DFT results

crystal & symmetry & case & method & remark & result \\
\hline
SnRuGe & F-43m & - & AM05 & - & formation enthalpy 0.0 eV per atom \\
Lu$_2$Pd$_2$PBiO$_2$ & P4mm & - & r2SCAN & - & calculated density 9.647 g/cm3; mean nearest-neighbour distance 2.335 Å; lattice constant a 3.872 Å; c-axis length 9.586 Å; average distance from the Lu site to its 4 nearest neighbors 2.199 Å \\
NaCuSe & Cmcm & 4 GPa & r²SCAN+D3(BJ)-ATM & - & lowest optical-branch frequency at the BZ center (negative for an imaginary mode) 54.17 cm⁻¹; mean electronic dielectric constant ε$_∞$ 6.462; directionally averaged long-wavelength refractive index 2.542 \\
Ir$_3$Ga$_2$Al & P4/mmm & (001) biaxial strain, ε = -0.75% & TM & - & strain-induced change in total energy 1.048 meV atom⁻¹; average in-plane stress (σ$_{xx}$ + σ$_{yy}$)/2 (tensile > 0) -1.167 GPa \\
Rb4IrO4 & C2/m & - & PBEsol & - & average volume per atom 21 A^3/atom \\
Ti$_2$RhPtGa$_2$ & P-6m2 & - & MS-PBEl & - & average volume per atom 15 A^3/atom \\
InSiS$_3$ & P-31m & (0001) biaxial strain, ε = -1% & r²SCAN+D4 & - & strain-induced change in total energy 2.296 meV atom⁻¹; average in-plane stress (σ$_{xx}$ + σ$_{yy}$)/2 (tensile > 0) -1.698 GPa \\
NbNi$_2$Cu & P4/mmm & - & r2SCAN & - & lowest optical-branch frequency at the BZ center (negative for an imaginary mode) -73.66 cm⁻¹ \\
Al8P7As & R3m & - & LDA & - & electron effective mass 0.32 m_e \\
BFCl$_2$ & Cmcm & 3 GPa & PET-OMat-S+D3(BJ) (machine-learned potential) & without LO-TO splitting & top zone-centre optical mode 1223 cm⁻¹ \\
BaIBr & Pnma & - & HSE06+BSE & - & refractive index at λ = 589 nm from the Bethe–Salpeter equation 2.189 \\
Rb$_2$PbI$_4$ & C2/m & - & MN12-SX & - & calculated energy gap 3.3 eV \\